Simulation summary

## monoclinic HfO2, lanthanum-tantalum pair (La_Hf–Ta_Hf), charge +1, spin 1/2, about C1 symmetry, nucleus: La with 7 O at 2.29 to 2.42 Å, part of the defect, 2.35 Å from the atom with the most spin
PBEsol on HSE06 geometries results
net spin on the atom (in its Voronoi cell): 0.028 electrons

## a-In–Ga–Zn–O with cation ratio In:Ga:Zn = 2:3:1, Zn atom (bonded to 4 O at 1.93 to 1.96 Å), defect-free, quenched sample 4
r2SCAN with semicore states results
remark: such values missed their lab check; a learned potential made the glass
quadrupole coupling C_Q of ⁶⁷Zn: 15.7 MHz

## bare InAs(110), reaction GeH4(g) → GeH3* + H* (dissociative adsorption; GeH3 goes to the In atom and H to the As atom) at two bonded surface atoms (bare In and bare As), 1.57 nm² cell
transition-state theory on HSE06-D3(BJ)//r2SCAN+rVV10 results
remark: r2SCAN+rVV10 missed its lab check on barriers
log10 of the rate of crossing the barrier in s⁻¹ (from the gas at 1 Torr, per free site, 400 °C): -2.7
log10 of the rate of crossing the barrier in s⁻¹ (from the gas at 1 Torr, per free site, 550 °C): -1.5
log10 of the rate of crossing the barrier in s⁻¹ (from the gas at 1 Torr, per free site, 700 °C): -0.6
log10 of the rate constant of crossing the barrier in s⁻¹ (from the adsorbed state, 400 °C): 3.4
log10 of the rate constant of crossing the barrier in s⁻¹ (from the adsorbed state, 550 °C): 5.1
log10 of the rate constant of crossing the barrier in s⁻¹ (from the adsorbed state, 700 °C): 6.2

## interstitial H in non-crystalline In-Sn oxide of metal ratio In:Sn = 5:1, charge -1, with H bonded to In at 1.81 Å, In at 1.94 Å, and 2.60 Å from the nearest O
DFT (r2SCAN) results
remark: a learned potential made the glass; this method's wavenumbers just missed their lab check
highest harmonic wavenumber of H: 1615 cm-1
Bader charge of H: -0.40 e

## reaction Ta(NH2)Cp(CO)2* → TaCp(CO)2* + NH2* on N-terminated ε-TaN(10-11)
rev-vdW-DF2 results
remark: this method missed its lab check; further bonds break past the saddle
activation barrier from the adsorbed reactant: 0.48 eV

## first transition state in the aqueous cleavage of the Si-O bond of SiF3-OGa(OH)2(H2O) (a cluster model of a silicate of Ga) by H3PO4, 3 further explicit waters, etchant at 1 mol/L, associative path; at this point: Si-O forms
B3LYP-D4/C-PCM results
Si-O distance (bond to the leaving group): 1.585 Å
magnitude of the imaginary frequency: 152 cm-1
Si-O distance (forming bond): 2.257 Å
angle between the forming bond and the bond to the leaving group: 88 degrees

## wurtzite AlN [P6_3mc], germanium-zinc pair (Ge_Al–Zn_Al), charge -1, spin 1/2, about C1 symmetry, nucleus: Al with 4 N at 1.89 to 1.90 Å, 5.22 Å from the atom with the most spin
hybrid DFT (HSE06) results
remark: this charge is never the stable one; the isotropic part lacks core polarization
isotropic ²⁷Al hyperfine coupling a: 13.7 MHz
axial ²⁷Al hyperfine coupling b (A∥ = a + 2b): 0.45 MHz

## the reaction Hf(N(CH3)2)(NH3)(Cp)* → Hf(HN(CH3)2)(NH2)(Cp)* on Hf/N-terminated HfN(100)
harmonic transition-state theory on r2SCAN+rVV10//rev-vdW-DF2 results
remark: the same calculation in rev-vdW-DF2 missed its lab check on barriers; only an estimate, as no saddle converged
log10 of the forward rate constant in s⁻¹ (200 °C): 0.1
log10 of the forward rate constant in s⁻¹ (300 °C): 2.5
log10 of the forward rate constant in s⁻¹ (400 °C): 4.1
log10 of the backward rate constant in s⁻¹ (300 °C): 1.9

## BaTiO3 in the perovskite structure with 1 Na and 1 Ta substituting for Ba and Ti, respectively, per 8 f.u., one quasi-random cell, stress-free
DFT-PBEsol results
remark: not checked against measurements
energy relative to 0.875 perovskite BaTiO3 + 0.125 perovskite NaTaO3: 37.6 meV per formula unit

## TaSi2 [P6222], Pd migration by the vacancy mechanism, on Ta's site, paired with a vacancy of Ta
DFT (r2SCAN) results
remark: this method missed its lab check; an upper bound
activation energy of diffusion at a fixed vacancy concentration: 5.27 eV

## α-Al2O3, mercury dopant on an aluminum site, charge +2, spin 1/2, about C1 symmetry, nucleus: Al with 6 O at 1.84 to 1.99 Å, 1.87 Å from the atom with the most spin
hybrid DFT (HSE06) results
remark: the isotropic part lacks core polarization
isotropic ²⁷Al hyperfine coupling a: -10.2 MHz
axial ²⁷Al hyperfine coupling b (A∥ = a + 2b): 0.99 MHz

## amorphous InGaZnO4, O atom (bonded to 1 In and 3 Zn; 3.02 Å from the defect) at interstitial H (charge +1; as a hydroxyl; nearest metals Zn at 2.6 Å, In at 2.6 Å, Ga at 2.6 Å, In at 2.7 Å and Zn at 2.8 Å)
HSE06 on r2SCAN geometries results
remark: such values missed their lab check; a learned potential made the glass; includes a lasting rearrangement of the glass
quadrupole coupling C_Q of ¹⁷O: -2.62 MHz